Computed values

a-Ga-Zn-O (cation ratio Ga:Zn = 2:1), Ga atom (bonded to 4 O; 3.78 Å from the defect) at an O vacancy holding two H (charge 0; as two H on metals; the missing O was bonded to 3 Ga; nearest metals Ga at 1.9 Å, Ga at 2.0 Å, Ga at 2.4 Å, Ga at 3.3 Å and Ga at 3.4 Å) by DFT (r2SCAN) (remark: such values missed their lab check; a learned potential made the glass) → C_Q(⁷¹Ga) 28.3 MHz, quadrupolar asymmetry 0.41
InGaZnO$_4$ (amorphous, low density, 5.53 g/cm³), Ga atom (bonded to 4 O; 3.89 Å from the defect) at an O vacancy (charge +2; the missing O was bonded to 2 In and 1 Zn; nearest metals In at 2.2 Å, In at 2.4 Å, Zn at 2.6 Å, Zn at 3.7 Å and Zn at 3.7 Å) by DFT (r2SCAN) (remark: such values missed their lab check; a learned potential made the glass) → C_Q(⁷¹Ga) 26.4 MHz, quadrupolar asymmetry 0.41
non-crystalline In–Ga–Zn oxide with [In]:[Ga]:[Zn] = 1:2:1, Ga atom (bonded to 4 O at 1.83 to 1.88 Å) (the higher in coupling of 2 such), quenched, defect-free, sample ID 4 by HSE06 on r²SCAN geometries (remark: such values missed their lab check; a learned potential made the glass) → C_Q(⁷¹Ga) 15.1 MHz
a-Ga-Zn-O (cation ratio Ga:Zn = 5:1), Ga atom (bonded to 4 O and 1 H; to 4 O without the defect; 2.18 Å from the defect) at interstitial H (charge -1; as H on metal; nearest metals Ga at 1.7 Å, Ga at 2.0 Å, Ga at 2.2 Å, Ga at 2.7 Å and Ga at 2.9 Å) by LAK on r²SCAN geometries (remark: such values missed their lab check; a learned potential made the glass; usually not the lowest form at this charge) → C_Q(⁷¹Ga) -20.0 MHz
amorphous In-Ga-Zn oxide (In:Ga:Zn = 2:1:1), Ga atom (bonded to 6 O; 3.88 Å from the defect) at an O vacancy (charge +2; the missing O was bonded to 2 Ga and 1 Zn; nearest metals Zn at 2.0 Å, Ga at 2.2 Å, Ga at 2.3 Å, Ga at 2.5 Å and Ga at 3.3 Å) by DFT (r2SCAN) (remark: such values missed their lab check; a learned potential made the glass) → C_Q(⁷¹Ga) -25.2 MHz, quadrupolar asymmetry 0.56
amorphous Ga$_2$O$_3$ (a-Ga$_2$O$_3$), Ga atom (bonded to 4 O at 1.85 to 1.89 Å) (the lower in coupling of 2 such), quenched, defect-free, sample ID 1 by HSE06 on r²SCAN geometries (remark: such values missed their lab check; a learned potential made the glass) → C_Q(⁷¹Ga) -12.6 MHz
a-In-Ga-O (cation ratio In:Ga = 3:1), Ga atom (bonded to 4 O at 1.82 to 1.86 Å) (the lower in coupling of 2 such), quenched, defect-free, sample ID 4 by HSE06 on r²SCAN geometries (remark: such values missed their lab check; a learned potential made the glass) → C_Q(⁷¹Ga) 9.4 MHz
non-crystalline In–Ga–Zn oxide with [In]:[Ga]:[Zn] = 3:1:2, Ga atom (bonded to 4 O; 2.53 Å from the defect) at an O vacancy holding one H (charge -1; as H on metal; the missing O was bonded to 3 In; nearest metals In at 1.5 Å, In at 2.2 Å, Ga at 2.5 Å, In at 2.7 Å and In at 3.5 Å) by LAK on r²SCAN geometries (remark: such values missed their lab check; a learned potential made the glass; it may ionize in a larger cell; metals trap two of the electrons, and in HSE06 such forms are almost never as stable as charge +1; includes a lasting rearrangement of the glass) → C_Q(⁷¹Ga) 28.2 MHz